Computed values

Q: What does SCAN+rVV10 give for orthorhombic CsKMgPb (space group Ama2)?
A: The density of states within about 0.2 eV of the Fermi energy is 0.332 states/eV per atom.

Q: What does HSEsol+SOC give for trigonal Sn$_{3}$Se$_{2}$Te$_{4}$ (space group P$\bar{3}$m1)?
A: The density of states within about 0.2 eV of the Fermi energy is 0.476 states/eV per atom.

Task: estimate the PBEsol result for tetragonal Nb$_{5}$Ir$_{4}$Pd (space group P4/mmm).
Answer: density of states within about 0.2 eV of the Fermi energy 0.812 states/eV per atom

Q: What does SCAN+rVV10 give for Ti6Bi2P (space group P-62m)?
A: The density of states within about 0.2 eV of the Fermi energy is 0.874 states/eV per atom.

Task: estimate the r²SCAN result for orthorhombic CrNi$_{3}$ (space group Pmmm) (+1% biaxial strain in the (001) plane).
Answer: density of states within about 0.2 eV of the Fermi energy 1.105 states/eV per atom, Fermi-surface average of v$_{F}$ 2.185 10⁵ m/s, spin polarisation in the vicinity of the Fermi level 12.80 %, largest atomic spin magnetic moment 2.500 Bohr magnetons, ΔE vs. the undeformed cell 3.855 meV atom⁻¹ and average in-plane stress (tensile positive) 3.622 GPa

Q: What does vdW-DF-cx give for beta-MoGe2 (space group I4/mmm) (+3% uniaxial strain along [100], other dimensions held)?
A: The density of states within about 0.2 eV of the Fermi energy is 0.257 states/eV per atom, the Fermi-surface average of v$_{F}$ is 3.749 10⁵ m/s, the ΔE vs. the undeformed cell is 12.77 meV atom⁻¹ and the uniaxial stress σ (positive in tension) is 8.764 GPa.

Task: estimate the r²SCAN result for Ni3Te4 (space group C2/m).
Answer: density of states within about 0.2 eV of the Fermi energy 0.562 states/eV per atom

Task: estimate the r²SCAN result for hexagonal Pd$_{2}$InTe (space group P$\bar{6}$m2).
Answer: density of states within about 0.2 eV of the Fermi energy 0.500 states/eV per atom, Fermi-surface average of v$_{F}$ 5.288 10⁵ m/s, G$_{H}$ 28.90 GPa, Young's modulus (Voigt–Reuss–Hill average) 79.54 GPa, elastic constant C$_{11}$ 130.9 GPa and elastic constant C$_{12}$ 96.83 GPa